When Mg5Au3Zn (space group P63/mcm) is calculated with r²SCAN, the volume is 18 Å³ per atom.